DFT results

formula, space group, method, lowest optical phonon at the zone centre (negative if imaginary) [cm⁻¹]
monoclinic S₂Se₂TiW, Cm, GFN1-xTB (tight binding), 106.3